Calculated properties

r2SCAN+rVV10 shifted to the HSE06 gap run on CsTiSe2 [C2/c] finished: theoretical onset above band gap = 0.15 eV, onset of direct absorption at 10 per μm = 3.10 eV, direct absorption at 589 nm = 0.53 per μm, efficiency of an ideal solar cell 0.5 μm thick by direct absorption = 12.0 %
DFT-r2SCAN run on Sn3Rh2CoMg3 [P-62m, no. 189] finished: unscreened plasma energy of free electrons = 3.96 eV, least unscreened plasma energy over polarisations = 3.90 eV, lowest plasmon = 15.79 eV, plasmonic quality −ε1/ε2 at 633 nm = 0.36, sunlight absorbed by an opaque piece = 41 %, daylight through a 10 nm film = 34 %
DFT-r2SCAN run on MgNiIn [P21/m] finished: interband ε2 (0.5 eV) = 30, interband ε2 (0.75 eV) = 34, interband ε2 (1 eV) = 29, interband ε2 (1.25 eV) = 25, interband ε2 (1.5 eV) = 19, interband ε2 (2 eV) = 12
DFT-r2SCAN run on ScSe2 [C2/m, no. 12] finished: elastic constant (C46) = 12.1 GPa
DFT-r2SCAN run on FrK2Sc(PO4)2 [P-3m1] finished: mean Bader charge (Fr) = 0.90 e, mean Bader charge (K) = 0.87 e, mean Bader charge (Sc) = 2.21 e, mean Bader charge (P) = 3.86 e, mean Bader charge (O) = -1.57 e
DFT-r2SCAN run on HfTiRu [Amm2], 99Ru Mössbauer spectrum finished: mean isomer shift against Ru metal = 0.01 mm/s
DFT-r2SCAN run on KLaSiC4N8 [P2_12_12, no. 18] finished: mean Bader charge (K) = 0.89 e, mean Bader charge (La) = 2.25 e, mean Bader charge (Si) = 3.22 e, mean Bader charge (C) = 1.79 e, mean Bader charge (N) = -1.69 e
DFT-r2SCAN run on PaTh4O10 [I4/m, no. 87] finished: theoretical band gap = 0.47 eV
DFT-r2SCAN run on ordered Hf0.25Ti0.75N [Pm-3m, no. 221] finished: shear modulus = 190 GPa, Young's modulus = 467 GPa, Poisson ratio = 0.23, density = 7.76 g/cm³, hydrostatic bulk modulus = 288 GPa, universal anisotropy index = 0.18
DFT-r2SCAN run on Al8Cu4Ca [I4/mmm, no. 139] finished: interband ε2 (0.5 eV) = 85, interband ε2 (0.75 eV) = 60, interband ε2 (1 eV) = 48, interband ε2 (1.25 eV) = 43, interband ε2 (1.5 eV) = 43, interband ε2 (2 eV) = 38
DFT-r2SCAN run on InLi2AsS4 [Imma, no. 74] finished: volume = 18.3 Å³/atom
DFT-r2SCAN run on NiFeTi6 [I4/mmm, no. 139] finished: mean spins within spheres (Fe) = 1.19 μB